Relaxed structures from a DFT study of SiH3SiH2 adsorbed on Si-terminated tetragonal WSi2(112) precovered with 6.4 Br per nm²

They can include metastable forms and reference structures, such as a clean host or a free molecule. Learned potentials proposed many of the starting structures, and made any amorphous part.

A slab (Br8H5Si62W24), relaxed in rev-vdW-DF2 with the first 48 atoms held:
99
Lattice="12.8777 0 0 -3.2607 9.6582 0 0 0 27.5" pbc="T T F"
Si 3.079 3.092 6
Si 9.518 3.092 6
Si -0.154 6.311 6
Si 6.285 6.311 6
Si 3.051 9.531 6
Si 9.49 9.531 6
Si 5.51 2.3 6.67
Si 11.949 2.3 6.67
Si 2.276 5.519 6.67
Si 8.715 5.519 6.67
Si -0.957 8.739 6.67
Si 5.482 8.739 6.67
W 1.479 1.485 7.322
W 7.918 1.485 7.322
W 4.685 4.705 7.322
W 11.124 4.705 7.322
W 1.451 7.924 7.322
W 7.89 7.924 7.322
Si 3.887 0.671 7.973
Si 10.326 0.671 7.973
Si 0.654 3.89 7.973
Si 7.093 3.89 7.973
Si 3.86 7.109 7.973
Si 10.299 7.109 7.973
Si 3.085 3.098 8.643
Si 9.524 3.098 8.643
Si -0.148 6.317 8.643
Si 6.29 6.317 8.643
Si 3.057 9.537 8.643
Si 9.496 9.537 8.643
W 5.493 2.283 9.294
W 11.932 2.283 9.294
W 2.26 5.503 9.294
W 8.699 5.503 9.294
W -0.973 8.722 9.294
W 5.465 8.722 9.294
Si 1.462 1.468 9.946
Si 7.901 1.468 9.946
Si 4.668 4.688 9.946
Si 11.107 4.688 9.946
Si 1.435 7.907 9.946
Si 7.874 7.907 9.946
Si 3.893 0.676 10.616
Si 10.332 0.676 10.616
Si 0.66 3.896 10.616
Si 7.099 3.896 10.616
Si 3.866 7.115 10.616
Si 10.304 7.115 10.616
W 9.506 3.085 11.241
W -0.152 6.316 11.247
W 9.479 9.529 11.243
W 3.081 3.089 11.282
W 6.289 6.313 11.255
W 3.05 9.53 11.251
Si 2.274 5.512 11.899
Si 8.72 5.513 11.87
Si -0.974 8.758 11.868
Si 5.483 8.764 11.881
Si 5.505 2.283 12.034
Si 11.94 2.286 12.02
Si 4.701 4.711 12.725
Si 1.432 7.904 12.749
Si 1.442 1.492 12.795
Si 7.875 1.481 12.829
Si 11.104 4.67 12.767
Si 7.879 7.902 12.789
W 3.87 7.145 13.124
W 10.32 7.136 13.124
W 3.895 0.639 13.183
W 10.342 0.674 13.211
W 0.686 3.958 13.177
W 7.156 3.963 13.182
Si 9.534 3.092 13.832
Si 3.015 3.241 13.846
Si -0.213 6.304 13.819
Si 6.235 6.296 13.834
Si 9.508 9.506 13.85
Si 3.041 9.508 13.864
Si 8.842 5.56 14.467
Si 2.168 5.787 14.523
Si -0.9 8.722 14.484
Si 5.529 8.727 14.485
Si 4.404 1.887 15.211
Si 11.017 1.361 15.502
Br -0.152 3.141 15.601
Br 6.332 3.187 15.619
Br 8.671 5.773 16.712
Br -0.876 8.178 16.698
Br 5.37 8.376 16.729
H 3.959 5.208 16.926
Si 2.533 5.669 16.872
Br 8.849 9.612 16.939
Br 9.578 2.332 16.991
Br 3.664 1.853 17.319
H 2.265 8.874 17.34
H 1.673 4.598 17.465
Si 2.297 7.631 18.159
H 1.046 7.525 18.967
H 3.456 7.684 19.101

A slab (Br8H5Si62W24), relaxed in rev-vdW-DF2 with the first 48 atoms held:
99
Lattice="12.8777 0 0 -3.2607 9.6582 0 0 0 27.5" pbc="T T F"
Si 3.079 3.092 6
Si 9.518 3.092 6
Si -0.154 6.311 6
Si 6.285 6.311 6
Si 3.051 9.531 6
Si 9.49 9.531 6
Si 5.51 2.3 6.67
Si 11.949 2.3 6.67
Si 2.276 5.519 6.67
Si 8.715 5.519 6.67
Si -0.957 8.739 6.67
Si 5.482 8.739 6.67
W 1.479 1.485 7.322
W 7.918 1.485 7.322
W 4.685 4.705 7.322
W 11.124 4.705 7.322
W 1.451 7.924 7.322
W 7.89 7.924 7.322
Si 3.887 0.671 7.973
Si 10.326 0.671 7.973
Si 0.654 3.89 7.973
Si 7.093 3.89 7.973
Si 3.86 7.109 7.973
Si 10.299 7.109 7.973
Si 3.085 3.098 8.643
Si 9.524 3.098 8.643
Si -0.148 6.317 8.643
Si 6.29 6.317 8.643
Si 3.057 9.537 8.643
Si 9.496 9.537 8.643
W 5.493 2.283 9.294
W 11.932 2.283 9.294
W 2.26 5.503 9.294
W 8.699 5.503 9.294
W -0.973 8.722 9.294
W 5.465 8.722 9.294
Si 1.462 1.468 9.946
Si 7.901 1.468 9.946
Si 4.668 4.688 9.946
Si 11.107 4.688 9.946
Si 1.435 7.907 9.946
Si 7.874 7.907 9.946
Si 3.893 0.676 10.616
Si 10.332 0.676 10.616
Si 0.66 3.896 10.616
Si 7.099 3.896 10.616
Si 3.866 7.115 10.616
Si 10.304 7.115 10.616
W -0.145 6.3 11.246
W 9.508 3.091 11.266
W 6.291 6.297 11.276
W 3.037 9.541 11.251
W 9.51 9.534 11.251
W 3.08 3.092 11.369
Si 5.434 2.324 11.925
Si 11.966 2.291 11.869
Si 8.699 5.502 11.879
Si -0.952 8.731 11.877
Si 5.454 8.751 11.893
Si 2.248 5.529 12.03
Si 8.053 1.414 12.601
Si 4.752 4.717 12.67
Si 1.474 7.919 12.653
Si 1.481 1.437 12.757
Si 11.075 4.677 12.771
Si 7.882 7.89 12.76
W 10.395 0.675 13.119
W 10.304 7.107 13.109
W 0.579 3.889 13.222
W 7.15 3.94 13.236
W 3.93 7.185 13.167
W 3.917 0.583 13.258
Si -0.18 6.295 13.8
Si 9.508 9.443 13.837
Si 9.556 3.017 13.862
Si 6.307 6.272 13.875
Si 6.24 1.502 14.014
Si 2.892 3.503 13.977
Si 12.049 2.174 14.47
Si 9.017 5.428 14.482
Si -0.889 8.55 14.499
Si 5.859 8.61 14.487
Si 2.691 8.89 14.565
Si 3.412 5.617 14.976
Br 3.392 1.852 15.591
Si 0.687 4.711 15.676
H 1.912 5.864 15.704
Br 6.75 2.984 15.79
H -0.396 5.68 16.152
Br 11.842 1.926 16.727
Br 9.021 5.463 16.748
Br -1.29 8.537 16.737
Br 6.05 8.7 16.733
Br 2.353 8.747 16.806
Br 4.514 5.351 16.932
Si 1.209 4.061 17.919
H 2.005 2.814 18.114
H 1.955 5.243 18.445
H -0.087 3.987 18.65

A slab (Br8H5Si62W24), relaxed in rev-vdW-DF2 with the first 48 atoms held:
99
Lattice="12.8777 0 0 -3.2607 9.6582 0 0 0 27.5" pbc="T T F"
Si 3.079 3.092 6
Si 9.518 3.092 6
Si -0.154 6.311 6
Si 6.285 6.311 6
Si 3.051 9.531 6
Si 9.49 9.531 6
Si 5.51 2.3 6.67
Si 11.949 2.3 6.67
Si 2.276 5.519 6.67
Si 8.715 5.519 6.67
Si -0.957 8.739 6.67
Si 5.482 8.739 6.67
W 1.479 1.485 7.322
W 7.918 1.485 7.322
W 4.685 4.705 7.322
W 11.124 4.705 7.322
W 1.451 7.924 7.322
W 7.89 7.924 7.322
Si 3.887 0.671 7.973
Si 10.326 0.671 7.973
Si 0.654 3.89 7.973
Si 7.093 3.89 7.973
Si 3.86 7.109 7.973
Si 10.299 7.109 7.973
Si 3.085 3.098 8.643
Si 9.524 3.098 8.643
Si -0.148 6.317 8.643
Si 6.29 6.317 8.643
Si 3.057 9.537 8.643
Si 9.496 9.537 8.643
W 5.493 2.283 9.294
W 11.932 2.283 9.294
W 2.26 5.503 9.294
W 8.699 5.503 9.294
W -0.973 8.722 9.294
W 5.465 8.722 9.294
Si 1.462 1.468 9.946
Si 7.901 1.468 9.946
Si 4.668 4.688 9.946
Si 11.107 4.688 9.946
Si 1.435 7.907 9.946
Si 7.874 7.907 9.946
Si 3.893 0.676 10.616
Si 10.332 0.676 10.616
Si 0.66 3.896 10.616
Si 7.099 3.896 10.616
Si 3.866 7.115 10.616
Si 10.304 7.115 10.616
W 3.073 3.088 11.235
W 9.508 3.086 11.246
W 6.298 6.316 11.249
W 9.479 9.524 11.241
W -0.148 6.309 11.253
W 3.045 9.537 11.286
Si 2.273 5.509 11.903
Si 8.723 5.513 11.867
Si -0.964 8.748 11.873
Si 5.486 8.756 11.886
Si 5.504 2.284 12.033
Si 11.945 2.278 12.025
Si 4.67 4.673 12.748
Si 1.423 1.465 12.796
Si 7.91 1.512 12.755
Si 11.123 4.67 12.773
Si 1.454 7.896 12.783
Si 7.898 7.9 12.765
W 3.886 7.118 13.126
W 10.324 7.128 13.121
W 3.864 0.672 13.186
W 10.338 0.671 13.216
W 0.71 3.946 13.183
W 7.149 3.972 13.176
Si 3.073 3.04 13.81
Si 9.531 3.086 13.839
Si -0.177 6.271 13.833
Si 6.265 6.284 13.814
Si 3.178 9.441 13.86
Si 9.51 9.484 13.859
Si 2.587 5.362 14.529
Si 8.882 5.523 14.465
Si 5.672 8.597 14.517
Si -0.85 8.661 14.483
Si 5.096 1.241 15.208
Si 11.014 1.34 15.507
Br -0.125 3.114 15.607
Br 6.304 3.237 15.584
Br 8.686 5.755 16.706
Br -0.915 8.238 16.712
Br 5.309 8.338 16.748
Si 2.915 4.91 16.843
Br 8.813 9.581 16.949
Br 9.568 2.321 16.981
H 2.87 3.41 16.952
H 4.317 5.343 17.139
Br 5.135 0.629 17.355
H 0.045 5.455 18.156
Si 1.463 5.792 18.466
H 1.629 7.269 18.579
H 1.846 5.157 19.764

A slab (Br8Si60W24), relaxed in rev-vdW-DF2 with the first 48 atoms held:
92
Lattice="12.8777 0 0 -3.2607 9.6582 0 0 0 27.5" pbc="T T F"
Si 3.079 3.092 6
Si 9.518 3.092 6
Si -0.154 6.311 6
Si 6.285 6.311 6
Si 3.051 9.531 6
Si 9.49 9.531 6
Si 5.51 2.3 6.67
Si 11.949 2.3 6.67
Si 2.276 5.519 6.67
Si 8.715 5.519 6.67
Si -0.957 8.739 6.67
Si 5.482 8.739 6.67
W 1.479 1.485 7.322
W 7.918 1.485 7.322
W 4.685 4.705 7.322
W 11.124 4.705 7.322
W 1.451 7.924 7.322
W 7.89 7.924 7.322
Si 3.887 0.671 7.973
Si 10.326 0.671 7.973
Si 0.654 3.89 7.973
Si 7.093 3.89 7.973
Si 3.86 7.109 7.973
Si 10.299 7.109 7.973
Si 3.085 3.098 8.643
Si 9.524 3.098 8.643
Si -0.148 6.317 8.643
Si 6.29 6.317 8.643
Si 3.057 9.537 8.643
Si 9.496 9.537 8.643
W 5.493 2.283 9.294
W 11.932 2.283 9.294
W 2.26 5.503 9.294
W 8.699 5.503 9.294
W -0.973 8.722 9.294
W 5.465 8.722 9.294
Si 1.462 1.468 9.946
Si 7.901 1.468 9.946
Si 4.668 4.688 9.946
Si 11.107 4.688 9.946
Si 1.435 7.907 9.946
Si 7.874 7.907 9.946
Si 3.893 0.676 10.616
Si 10.332 0.676 10.616
Si 0.66 3.896 10.616
Si 7.099 3.896 10.616
Si 3.866 7.115 10.616
Si 10.304 7.115 10.616
W 3.084 3.077 11.276
W 9.503 3.09 11.272
W -0.139 6.321 11.264
W 6.288 6.3 11.267
W 3.04 9.541 11.258
W 9.504 9.533 11.252
Si 5.436 2.345 11.898
Si 11.968 2.29 11.867
Si 2.295 5.521 11.891
Si 8.701 5.504 11.878
Si -0.961 8.735 11.883
Si 5.448 8.736 11.907
Si 8.052 1.419 12.617
Si 1.463 7.944 12.629
Si 1.458 1.443 12.758
Si 4.681 4.689 12.831
Si 11.107 4.678 12.777
Si 7.883 7.889 12.765
W 10.397 0.682 13.141
W 0.654 3.91 13.118
W 10.314 7.109 13.118
W 7.149 3.949 13.238
W 3.872 7.148 13.186
W 3.899 0.608 13.273
Si 9.566 3.034 13.875
Si 2.955 3.27 13.863
Si -0.151 6.256 13.855
Si 6.279 6.278 13.855
Si 9.493 9.471 13.859
Si 6.207 1.577 14.028
Si 12.055 2.319 14.484
Si 8.981 5.471 14.487
Si 2.273 5.61 14.538
Si -0.923 8.565 14.501
Si 5.844 8.597 14.512
Si 2.721 8.961 14.56
Br 3.339 1.836 15.671
Br 6.575 3.149 15.795
Br 12.054 2.285 16.743
Br 8.987 5.497 16.746
Br -1.219 8.463 16.746
Br 2.276 5.288 16.782
Br 6.076 8.538 16.757
Br 2.435 8.964 16.806
